{"formula": "NiTiTaO6", "sg": "P4_2nm, #102", "xc": "r2SCAN+U", "⟨q_Bader⟩(Ni) [e]": 1.54, "⟨q_Bader⟩(Ti) [e]": 2.41, "⟨q_Bader⟩(Ta) [e]": 3.04, "⟨q_Bader⟩(O) [e]": -1.16}
{"formula": "Ni(IO3)2·2H2O", "sg": "Pbca, #61", "xc": "r2SCAN+rVV10", "mean atomic spin moment of nickel including its induced spin density [Bohr magnetons]": 2}
{"formula": "KSc(C2O4)2·2H2O", "sg": "P6_222, #180", "xc": "r2SCAN+rVV10", "average QTAIM atomic volume of K [Å3]": 20.3, "average QTAIM atomic volume of Sc [Å3]": 8.4, "average QTAIM atomic volume of H [Å3]": 2.1, "average QTAIM atomic volume of C [Å3]": 5.1, "average QTAIM atomic volume of O [Å3]": 16.5}
{"formula": "AmN", "sg": "Fm-3m, #225", "xc": "r2SCAN meta-GGA", "⟨q_Bader⟩(Am) [e]": 1.64, "⟨q_Bader⟩(N) [e]": -1.64}